{"formula": "BaRuO2S", "sg": "No. 123", "xc": "MACE-MPA-0 (machine-learned potential)", "elastic constant C11 [GPa]": 162.0, "elastic constant C12 [GPa]": 165.2, "elastic constant C13 [GPa]": 63.20, "elastic constant C33 [GPa]": 100.6, "elastic constant C44 [GPa]": 30.23}
{"formula": "TiCoAl2", "sg": "No. 225", "xc": "DFT-r2SCAN", "remark": "doubtful: the cell is unstable against strain in DFT", "elastic constant C11 [GPa]": 50.54, "elastic constant C12 [GPa]": 178.7, "elastic constant C44 [GPa]": 2.73}
{"formula": "CdPbSeTe", "sg": "No. 156", "xc": "DFT-PBE", "remark": "doubtful: the cell is unstable against strain in DFT", "elastic constant C11 [GPa]": 42.04, "elastic constant C12 [GPa]": 20.43, "elastic constant C13 [GPa]": 18.02, "elastic constant C33 [GPa]": 40.29, "elastic constant C44 [GPa]": -7.09}
{"formula": "RuCu2Al", "sg": "No. 216", "xc": "DFT-PBE", "elastic constant C11 [GPa]": 192.3, "elastic constant C12 [GPa]": 154.9, "elastic constant C44 [GPa]": 106.1, "Poisson's ratio (Hill average)": 0.354}
{"formula": "ScTaP2Cl2", "sg": "No. 166", "xc": "PET-OMat-S (machine-learned potential)", "elastic constant C11 [GPa]": 67.29, "elastic constant C12 [GPa]": 150.7, "elastic constant C13 [GPa]": 39.05, "elastic constant C33 [GPa]": 61.92, "elastic constant C44 [GPa]": 22.12}
{"formula": "ScPS4", "sg": "I-4", "xc": "DFT-PBEsol", "remark": "doubtful: the cell is unstable against strain in DFT", "elastic constant C11 [GPa]": 59.59, "elastic constant C12 [GPa]": 15.54, "elastic constant C13 [GPa]": 15.70, "elastic constant C33 [GPa]": 28.29, "elastic constant C44 [GPa]": 18.07}
{"formula": "Re2ZnAl", "sg": "P4/mmm", "xc": "SevenNet-l3i5 (machine-learned potential)", "elastic constant C11 [GPa]": 288.1, "elastic constant C12 [GPa]": 281.9, "elastic constant C13 [GPa]": 170.9, "elastic constant C33 [GPa]": 311.2, "elastic constant C44 [GPa]": 25.58}
{"formula": "zirconium monocarbide (ZrC)", "sg": "No. 216", "case": "lattice parameters set to TiC values", "xc": "DFT-PBEsol", "elastic constant C11 [GPa]": 309.2, "elastic constant C12 [GPa]": 322.5, "elastic constant C44 [GPa]": 17.23}
{"formula": "MoRe", "sg": "No. 156", "xc": "PET-OMAD-S (machine-learned potential)", "elastic constant C11 [GPa]": 325.0, "elastic constant C12 [GPa]": 328.8, "elastic constant C13 [GPa]": 226.2, "elastic constant C33 [GPa]": 383.7, "elastic constant C44 [GPa]": -86.34}
{"formula": "TaMo2N3", "sg": "No. 164", "xc": "SevenNet-l3i5 (machine-learned potential)", "elastic constant C11 [GPa]": 26.77, "elastic constant C12 [GPa]": 909.3, "elastic constant C13 [GPa]": 289.4, "elastic constant C33 [GPa]": 381.1, "elastic constant C44 [GPa]": -1258}
{"formula": "Ca2FeSbO6", "sg": "P4/mmm", "xc": "SevenNet-0 (machine-learned potential)", "elastic constant C11 [GPa]": 316.0, "elastic constant C12 [GPa]": 88.96, "elastic constant C13 [GPa]": 87.27, "elastic constant C33 [GPa]": 267.4, "elastic constant C44 [GPa]": -63.33}
{"formula": "HfSi5N8", "sg": "No. 82", "xc": "PET-OMat-S+D3(BJ) (machine-learned potential)", "elastic constant C11 [GPa]": 189.9, "elastic constant C12 [GPa]": 347.3, "elastic constant C13 [GPa]": 181.9, "elastic constant C33 [GPa]": 255.5, "elastic constant C44 [GPa]": 119.9}
{"formula": "PbCdTe2", "sg": "No. 156", "xc": "PET-OMat-S (machine-learned potential)", "elastic constant C11 [GPa]": 33.80, "elastic constant C12 [GPa]": 18.84, "elastic constant C13 [GPa]": 20.41, "elastic constant C33 [GPa]": 40.25, "elastic constant C44 [GPa]": -3.63}
{"formula": "Ni", "sg": "Im-3m", "xc": "DFT-PBE", "remark": "doubtful: the cell is unstable against strain in DFT", "elastic constant C11 [GPa]": 143.5, "elastic constant C12 [GPa]": 219.9, "elastic constant C44 [GPa]": 156.7}
{"formula": "AuScGa2", "sg": "No. 225", "xc": "PET-MAD-S 1.6 (machine-learned potential)", "remark": "doubtful: the cell is unstable against strain in DFT", "elastic constant C11 [GPa]": 98.81, "elastic constant C12 [GPa]": 90.62, "elastic constant C44 [GPa]": -18.19}
{"formula": "lanthanum scandate (LaScO3)", "sg": "No. 156", "xc": "DFT (LDA)", "remark": "doubtful: the cell is unstable against strain in DFT", "elastic constant C11 [GPa]": 215.4, "elastic constant C12 [GPa]": 173.7, "elastic constant C13 [GPa]": 96.95, "elastic constant C33 [GPa]": 162.6, "elastic constant C44 [GPa]": 75.31}